Simulation summary

| Compound | Case | Functional | Remark | Result |
|---|---|---|---|---|
| gas-phase reaction Mo(cod)(CO)4 → Mo(CO)4 + cod | cod: 1,5-cyclooctadiene | ωB97M(2)//PBE0-D3(BJ) | not checked against measurements | bond strength as the dissociation enthalpy at T = 298 K 254.9 kJ/mol |
| gas-phase reaction NHCl2 → NCl2 + H | - | ωB97M(2)//PBE0-D3(BJ) | not checked against measurements | bond strength as the dissociation enthalpy at T = 298 K 335.5 kJ/mol |
| gas-phase reaction V(NtBu)(NH2)3 → V(NtBu)(NH2)2 + NH2 | - | CCSD(T)//PBE0-D3(BJ) | not checked against measurements | bond strength as the dissociation enthalpy at T = 298 K 322.4 kJ/mol |
| gas-phase reaction ReBr → Re + Br | - | r2SCAN-D4//PBE0-D3(BJ) | a ground state's spin is unsure; the program warned about an electronic state | bond strength as the dissociation enthalpy at T = 298 K 268.2 kJ/mol |
| gas-phase reaction InMe2(OAc) → InMe2 + OAc | - | r2SCAN-D4//PBE0-D3(BJ) | not checked against measurements | bond strength as the dissociation enthalpy at T = 298 K 411.3 kJ/mol |
| gas-phase reaction SnH2I2 → SnHI2 + H | - | ωB97M-V//PBE0-D3(BJ) | - | bond strength as the dissociation enthalpy at T = 298 K 288.0 kJ/mol; ΔG (298 K, 1 bar) 251 kJ/mol; ΔG (500 K, 1 bar) 226 kJ/mol; ΔG (700 K, 1 bar) 200 kJ/mol |
| the gas-phase reaction Ga(dmamp)3 → Ga(dmamp)2 + dmamp | dmamp: 1-dimethylamino-2-methyl-2-propoxo | PBE0-D3(BJ) | not checked against measurements | bond strength as the dissociation enthalpy at T = 298 K 366.0 kJ/mol; reaction entropy at a temperature of 298 K and a pressure of 1 bar 243 J/(mol K) |
| the gas-phase reaction AlCl2(OCH2CF3) → AlCl2 + OCH2CF3 | - | PBE0-D3(BJ) | not checked against measurements | bond strength as the dissociation enthalpy at T = 298 K 458.7 kJ/mol; reaction entropy at a temperature of 298 K and a pressure of 1 bar 192 J/(mol K) |
| the gas-phase reaction Ir(allyl)(CO)3 → Ir(allyl)(CO)2 + CO | - | ωB97M-V//PBE0-D3(BJ) | not checked against measurements | bond strength as the dissociation enthalpy at T = 298 K 64.6 kJ/mol; ΔG (298 K, 1 bar) 19 kJ/mol; ΔG (500 K, 1 bar) -13 kJ/mol; ΔG (700 K, 1 bar) -44 kJ/mol |
| gas-phase reaction GeH3I → GeH2I + H | - | PBE0-D3(BJ) | - | bond strength as the dissociation enthalpy at T = 298 K 325.6 kJ/mol; reaction entropy at a temperature of 298 K and a pressure of 1 bar 126 J/(mol K) |
| gas-phase reaction SiF3(NSi2H6) → SiF3 + NSi2H6 | NSi2H6: disilylamido | r2SCAN-D4//PBE0-D3(BJ) | not checked against measurements | bond strength as the dissociation enthalpy at T = 298 K 483.6 kJ/mol |
| gas-phase reaction Ga(OEt)3 → Ga(OEt)2 + OEt | - | PBE0-D3(BJ) | not checked against measurements | bond strength as the dissociation enthalpy at T = 298 K 342.5 kJ/mol; reaction entropy at a temperature of 298 K and a pressure of 1 bar 203 J/(mol K) |
| gas-phase reaction Cu(MeCp) → Cu + MeCp | - | ωB97M(2)//PBE0-D3(BJ) | not checked against measurements | bond strength as the dissociation enthalpy at T = 298 K 237.9 kJ/mol |
| the gas-phase reaction LaPh3 → LaPh2 + Ph | - | r2SCAN-D4//PBE0-D3(BJ) | not checked against measurements | bond strength as the dissociation enthalpy at T = 298 K 298.7 kJ/mol |
| gas-phase reaction SnH3(iPr) → SnH3 + iPr | - | ωB97M(2)//PBE0-D3(BJ) | - | bond strength as the dissociation enthalpy at T = 298 K 261.6 kJ/mol |
| gas-phase reaction GeCl(NMe2)3 → Ge(NMe2)3 + Cl | - | ωB97M(2)//PBE0-D3(BJ) | - | bond strength as the dissociation enthalpy at T = 298 K 415.5 kJ/mol |